Simulation summary

r2SCAN+rVV10 gives the reaction Al-N-H* + SiH2I2 → Al-N-SiH2I* + HI (next cycle's ligand exchange; following N-H* + AlMe3 → N-AlMe2* + CH4 and then N-AlMe2* + NH3 → N-AlMe(NH2)* + CH4 and then N-AlMe(NH2)* + NH3 → N-Al(NH2)2* + CH4; the grafted Al is bonded to one N and two NH2 of the surface) on (0001)-oriented beta-Si<sub>3</sub>N<sub>4</sub> with surface concentrations of 6.0 NH<sub>2</sub>/nm2 and 6.0 NH/nm2 (1.50 nm² cell) (remark: the saddle covers only a later part of the step; charges from the smooth valence density) a net charge on the reacting H atom from Bader analysis of the transition state of 0.52 e, a net charge on the reacting Si atom from Bader analysis of the transition state of 2.61 e and a net charge on the reacting I atom from Bader analysis of the transition state of -0.80 e.
r2SCAN on r2SCAN+rVV10 geometries gives a Cl atom (in Cl3Zr; bonded to Zr; one of 2 alike) of the adsorbed product of the step O-H* + ZrCl4 → O-ZrCl3* + HCl on hydroxylated (010) face of beta-Ga<sub>2</sub>O<sub>3</sub> bearing 5.8 terminal and 5.8 bridging OH groups per square nanometer (coverage 0.73 per nm²) (remark: the product may have lower forms) a Bader charge on Cl in the ground state of -0.66 e, a Q<sub>Bader</sub> of Cl (final state, incl. core-hole charge) of 0.06 e, an increase in the adsorbate's Bader electron population with the core hole (an overestimate of the charge transfer) of 0.20 and a spread of the Cl 2p3/2 initial-state shifts across like atoms (highest minus lowest) of 0.13 eV.
hybrid DFT (HSE06) predicts that the nitrogen–hydrogen complex (N<sub>O</sub>–H<sub>i</sub>) in bixbyite Y<sub>2</sub>O<sub>3</sub> (charge -1, spin 1/2, about C1 symmetry, nucleus: Y with 6 O at 2.24 to 2.39 Å, 3.75 Å from the atom with the most spin) (remark: this charge is never the stable one) has a spin-up minus spin-down electron count in the atom's Voronoi cell of 0.146 electrons, an integrated s spin density inside the atomic PAW sphere of 0.006 electrons, a site-projected net spin of p character (PAW sphere) of 0.022 electrons, an integrated d spin density inside the atomic PAW sphere of 0.069 electrons and a f-projected spin magnetization within the atom's PAW sphere of 0.004 electrons.
r2SCAN on HSE06 geometries predicts that a carbon-on-silicon antisite neighboring a substitutional vanadium impurity at the silicon site in 4H-SiC (4H polytype, charge -1, spin 1, on the quasi-cubic site of Si and the quasi-cubic site of Si, about C1 symmetry, nucleus: Si with 4 C at 1.85 to 1.90 Å, 3.03 Å from the atom with the most spin) (remark: the isotropic part lacks core polarization) has a ²⁹Si a<sub>iso</sub> of -19.5 MHz and an anisotropic ²⁹Si hyperfine constant b (A∥ = a + 2b) of -0.75 MHz.
HISS predicts that Pt on Ti's site in tetragonal SrTiO3 [I4/mcm] (net spin 1 μB at charge +1 and 0 μB at charge 0) (remark: depends on the cell's size; may include a distortion of the host itself) has a configuration-coordinate difference ΔQ between the q = +1 and q = 0 equilibrium geometries of 1.40 amu^½ Å and a maximum atomic displacement between charge states +1 and 0 of 0.07 Å.
HSE06+rVV10 on r2SCAN+rVV10 geometries predicts that Pb adatom on a free-standing 1T-HfS<sub>2</sub> monolayer with a nearest-neighbour S divacancy across the layer, one vacancy in the top and one in the bottom face (remark: the same calculation in r2SCAN+rVV10 missed its lab check) has an E<sub>b</sub> at the lowest-energy site, relative to the free atom (positive = bound) of 2.92 eV, a transition-state energy relative to the isolated atom, for passage through the sheet of -2.01 eV, an energy relative to an adatom on the pristine sheet at its deepest site of -1.11 eV and a saddle-point energy for permeation through the sheet, relative to an adatom on the pristine sheet of -0.20 eV.
RPBE//rev-vdW-DF2 predicts that the reaction CH3OH* → CH3O* + H* on Ir(111) precovered with 1.9 (MeCp) per nm² (1.61 nm² cell) (remark: not checked against measurements) has a ΔE<sub>rxn</sub> (species adsorbed separately) of 0.62 eV.
r2SCAN on HSE06 geometries predicts that a substitutional platinum impurity at the titanium site (Pt<sub>Ti</sub>) in rutile TiO<sub>2</sub> [P4<sub>2</sub>/mnm] (charge +2, spin 1, about C1 symmetry, nucleus: Ti with 6 O at 1.81 to 2.14 Å, 2.14 Å from the atom with the most spin, mean of 2 alike) (remark: hardly checked against measurements for such a metal; in a test radical the isotropic part was over 25% off the all-electron value) has a ⁴⁷Ti isotropic hyperfine coupling constant of 1.64 MHz and a ⁴⁷Ti anisotropic hyperfine coupling b (A∥ = a + 2b) of -0.10 MHz.